Crystal; Symmetry; System; Functional; Remark; Result
intermetallic VPd₁₁ (010) surface; Cmmm, orthorhombic; slab thickness = 5.8 Å; HSEsol; -; electron work function 5.1 eV
intermetallic BaAg₃In₄; P4/mmm, tetragonal; -; DFT-PBEsol; -; electronic DOS in a window of about ±0.4 eV centered on the Fermi energy 0.431 states/eV per atom
Ga₂Al₄AsSb₅; Pmm2, orthorhombic; -; DFT-HSE06; -; "calculated largest gap near E_F 1.204 eV; calculated ε(lowest unoccupied) − ε(highest occupied) 1.204 eV"
intermetallic Mg₃PdGa; Pmmn, orthorhombic; -; HISS+SOC; -; electronic DOS in a window of about ±0.4 eV centered on the Fermi energy 0.298 states/eV per atom
intermetallic Ca₂MgRh₂ (100) surface; P4/mbm, tetragonal; slab thickness = 10.4 Å; DFT-PBEsol; -; surface energy 1.2 J m⁻²
double perovskite Sr₂IrCuO₆; -; -; SevenNet-0 (machine-learned potential); "not the ground state; doubtful: it relaxed to a cell whose proportions differ from the given one's by over 8%; without LO-TO splitting"; ω_max(Γ) 586 cm⁻¹
InAl₂Sb₃ (indium aluminum antimonide); Cc, monoclinic; (010)-oriented surface, slab thickness = 13.3 Å; HISS+SOC; -; calculated band-gap energy 1.3 eV
intermetallic Pt₄Ni₅; -; (100)-oriented film, ≈8-Å-thick layer, film plane {110} in the underlying cubic frame, outermost Ni exchanged for Cu; DFT-PBEsol; -; magnetic moment per atom 0.3 μB/atom